Task: estimate the PBE+D3(BJ) result for a neutral Se vacancy (site 3 of 3) in Mo2Se3Te in P3m1 (under -1.5% of biaxial strain in the (0001) plane, 24-atom cell).
Answer: average outward displacement of the defect's nearest neighbors -0.060 angstrom and largest displacement of a host atom 0.079 angstrom

Task: estimate the DFT-PBE result for Va_W (q = 0) in B2 TaW (32-site supercell).
Answer: average outward displacement of the defect's nearest neighbors -0.063 angstrom and largest displacement of a host atom 0.063 angstrom